{"formula": "Ba1 Mn1 P2 Ru1(100) surface", "sg": "I-4m2", "case": "3.9 Å thick layer", "xc": "WC", "work function [eV]": 3.86}
{"formula": "La1 Ni1 P2 V1(100) surface", "sg": "I-4m2", "case": "3.8 Å thick layer", "xc": "GGA-PBEsol", "work function [eV]": 3.83}
{"formula": "In2 Se6 Ta3(10-11) surface", "sg": "R32", "case": "15.1 Å thick layer", "xc": "LDA", "work function [eV]": 4.26}
{"formula": "Co1 Ge4 Mo1(010) surface", "sg": "Pmc2_1", "case": "16.1 Å thick layer", "xc": "GGA-PBEsol", "remark": "doubtful: the cells may differ in a second way, such as a distortion that only some of them made, so their differences needn't come from the stated change", "work function [eV]": 4.37}
{"formula": "Al1 Co2 Cu2(101) surface", "sg": "I4/mmm", "case": "8.2 Å thick layer", "xc": "HSE", "remark": "doubtful", "work function [eV]": 4.24}
{"formula": "Mg5Y", "sg": "P4/mmm", "case": "(101) surface, 13.3 Å film", "xc": "HISS", "work function [eV]": 3.52}
{"formula": "Ba1 Bi2 Sn1", "case": "slab cut parallel to the (001) plane, thickness t ≈ 9 Å (ordered-cell indices)", "xc": "rev-vdW-DF2", "remark": "doubtful", "work function [eV]": 3.96}
{"formula": "ZrMnGe", "case": "(001) film, about 14 Å thick (on the ordered crystal's own axes)", "xc": "GGA-PBEsol", "work function [eV]": 3.40}